Mo(110) with half a monolayer of O adsorbed at three-fold hollows in a (2×1) pattern, surface O atom (bonded to 3 Mo, and to Mo of the adsorbate; 0.1 Å above the adsorbate-free surface's top heavy atom) beside the adsorbed product of the step MoO2Cl2 → MoO2Cl* + Cl*, at a coverage of 0.89/nm² by r2SCAN+rVV10 (remark: the product may have lower forms) -> minimum O–Mo bond length 2.05 Å, longest O–Mo bond length 2.18 Å, length of the O-Mo bond to the adsorbed species 2.05 Å